DFT results

Q: What does r²SCAN give for Rb2BaAcF8 (space group I-4m2)?
A: The electronic DOS at the Fermi energy is 1.17 per eV per atom.

Task: estimate the r2SCAN+rVV10 result for AgPd2Te6 (space group C2/m).
Answer: Im ε_inter at ħω = 3 eV 7.2 and Im ε_inter at ħω = 5 eV 5.5

Task: estimate the r²SCAN result for Ni4Al (space group I4/m).
Answer: plasma energy 4.89 eV, RMS Fermi velocity 3.39 ×10⁵ m/s, ρ_0λ product 9.58 ×10⁻¹⁶ Ω m², lowest plasma frequency ω_p 4.83 eV, ω_p,max 4.99 eV and ρλ product along the best axis 8.61 ×10⁻¹⁶ Ω m²

Task: estimate the r²SCAN result for Sc3IrIn3Ge2 (space group P-62m).
Answer: scandium 3d density of states at the Fermi energy per eV per scandium atom 0.56, iridium 5d density of states at the Fermi energy per eV per iridium atom 0.15, indium 5s density of states at the Fermi energy per eV per indium atom 0.013, indium 5p density of states at the Fermi energy per eV per indium atom 0.11, germanium 4s density of states at the Fermi energy per eV per germanium atom 0.011 and germanium 4p density of states at the Fermi energy per eV per germanium atom 0.060

Task: estimate the r²SCAN result for Tl2O3 (space group Ia-3).
Answer: enthalpy of formation -0.8 eV atom⁻¹
As measured, it has a formation enthalpy of -390.6 kJ/mol (298 K).

Q: What does r²SCAN give for NiPdSe3 (space group P21/m)?
A: The enthalpy of formation is -0.2 eV atom⁻¹.

Task: estimate the r²SCAN result for SrAg2SiS4 (space group I222).
Answer: elastic constant C44 21.8 GPa, elastic constant C55 21.5 GPa and elastic constant C66 21.0 GPa

Task: estimate the r²SCAN result for Ti2CoIrAs2 (space group Pm).
Answer: volume per atom 16 Å³ per atom

Q: What does r2SCAN with spin–orbit coupling give for C10H22N2O (space group C2/c)?
A: The magnitude of the valence-band spin splitting is 0.00 meV, the valence-band linear Rashba/Dresselhaus spin-splitting coefficient is 0.00 eV Å, the conduction band spin-splitting energy is 0.00 meV and the k-linear conduction-band spin-splitting coefficient is 0.00 eV Å.

Q: What does r²SCAN give for ZnNbO3F (space group C2/m)?
A: The volume per atom is 13 Å³ per atom.

Q: What does r²SCAN give for Pt9ZnAl2 (space group P4/mmm)?
A: The DOS at E_F with SOC is 0.76 per eV per atom and the E_coh with spin-orbit coupling is 5.15 eV atom⁻¹.

Q: What does r2SCAN+rVV10 give for C20H12F4N2 (space group P21/c)?
A: The ⟨V_Bader⟩(C) is 9.9 Å3, the ⟨V_Bader⟩(H) is 6.1 Å3, the ⟨V_Bader⟩(N) is 15.3 Å3 and the ⟨V_Bader⟩(F) is 15.1 Å3.

Q: What does r2SCAN+rVV10 give for SrSc2Se4 (space group Cmcm)?
A: The pressure coefficient of the band gap dE_g/dP is -48.0 meV/GPa, the calculated volumetric deformation potential of the energy gap is 3.12 eV, the calculated hydrostatic deformation potential of the lowest direct gap (dE/d ln V) is 2.17 eV and the bulk modulus under hydrostatic loading is 65.1 GPa.

Q: What does r²SCAN give for Pt8Al (space group I4/mmm)?
A: The bulk elastic modulus is 262 GPa.

Task: estimate the HSE result for ScNbRh2Bi2 (space group Pmn21).
Answer: calculated energy band gap 0.9 eV

Task: estimate the r2SCAN+rVV10 result for AgGaI3Br (space group P1).
Answer: calculated minimum direct band gap with spin-orbit coupling 2.55 eV

Task: estimate the r²SCAN result for BaPt2Ge2 (space group Cmcm).
Answer: enthalpy of formation -0.8 eV atom⁻¹

Q: What does r2SCAN with spin–orbit coupling give for Na2SnSi2O7 (space group P-1)?
A: The r2SCAN-calculated gap including spin-orbit effects is 4.51 eV.

Task: estimate the r²SCAN result for La5Ni2Pd5 (space group C2/m).
Answer: bulk elastic modulus 78 GPa

Q: What does r2SCAN+rVV10 give for Rb8Br5Cl3 (space group R-3m)?
A: The avg. Bader charge (Rb) is 0.84 e, the avg. Bader charge (Br) is -0.83 e and the avg. Bader charge (Cl) is -0.86 e.

Q: What does r²SCAN give for HfNbSi (space group P4/nmm)?
A: The ρλ along the worst axis is 23.6 ×10⁻¹⁶ Ω m².

Task: estimate the r²SCAN result for Zr4AuC3 (space group P63/mmc).
Answer: 4d orbital population per Zr atom (occupied states) 2.8, 5d orbital population per Au atom (occupied states) 9.6, occupied Au 5d band center relative to the Fermi level -4.90 eV, 2p orbital population per C atom (occupied states) 3.3 and occupied C 2p band center relative to the Fermi level -2.98 eV

Task: estimate the r2SCAN+U result for juangodoyite Na2Cu(CO3)2.
Answer: 3d orbital population per Cu atom (occupied states) 9.2, Cu 3d-band center vs. VBM (occupied states) -3.63 eV, 2p orbital population per C atom (occupied states) 1.4, C 2p-band center vs. VBM (occupied states) -6.44 eV, 2p orbital population per O atom (occupied states) 4.8 and O 2p-band center vs. VBM (occupied states) -3.61 eV

Q: What does r2SCAN+rVV10 shifted to the HSE06 gap give for C9H12N4S2 (space group Fdd2)?
A: The threshold energy for direct absorption of 1 per micrometer is 4.34 eV, the calculated absorption edge offset above E_g is 0.16 eV, the threshold energy for direct absorption of 10 per micrometer is 4.43 eV, the 589 nm absorption coefficient due to k-conserving transitions is 0.00 per μm and the theoretical maximum power conversion efficiency of a 0.5 μm thick solar cell from direct absorption is 0.0 %.